[r²SCAN] monoclinic HfO2, (Y_Hf–S_O) defect complex, net charge +1, at the O lattice position having 3 Hf atoms 2.04 to 2.14 Å away: partial charge q from Bader analysis of one O atom 3.7 Å away from the defect center, the higher in signed value of 2 types there = -1.29 e, Hf Bader charge (one atom, 3.7 Å from the defect center) = 2.66 e, Hf Bader charge (one atom, 4.0 Å from the defect center) = 2.65 e, O Bader charge (one atom, 4.6 Å from the defect center) = -1.35 e, O Bader charge (one atom, 4.7 Å from the defect center) = -1.33 e, O Bader charge (one atom, 5.5 Å from the defect center) = -1.34 e